Calculated properties

Task: estimate the PBEsol result for MnCoNi<sub>2</sub> (space group No. 47) (+0.5% biaxial strain parallel to (010)).
Answer: volume 10.7 Å³ per atom

Q: What does PBEsol give for CsSnI<sub>2</sub>Br perovskite (space group No. 123) (+1% [100] uniaxial strain)?
A: The volume is 44.3 Å³ per atom.